HSE06 on r²SCAN+rVV10 geometries run on monolayer MgCl2 on monolayer PtSe2 in antiparallel AbC AcB stacking, sites labeled bottom to top, uppercase for anions and lowercase for cations, strained to the same lattice parameter (remark: not checked against measurements) finished: computed band gap = 1.9 eV
GGA-PBEsol run on lutetium-doped HfO2 in the polar Pca2_1 phase, Lu on 6.25% of cation sites with compensating V_O on 1.56% of O sites, (111)-oriented film at 0% biaxial strain, single Hf30Lu2O63 special quasirandom structure (remark: not checked against measurements) finished: computed band gap (counting any defect levels) = 3.4 eV
GGA-PBEsol run on magnesium and hafnium co-doped zinc blende Al0.75Sc0.25N, 2.08 at.% Mg and 2.08 at.% Hf on the cation sublattice, zero pressure, one Al34Sc12HfMgN48 SQS (remark: the same calculation in HSE06 missed its lab check) finished: computed band gap (counting any defect levels) = 2.6 eV
HSE run on Hf0.5Zr0.5O2:(Mg,W) in the polar Pca2₁ phase, on 6.25% and 6.25% of cation sites respectively, zero pressure, one Hf14Zr14Mg2W2O64 SQS (remark: not checked against measurements) finished: computed band gap (counting any defect levels) = 4.1 eV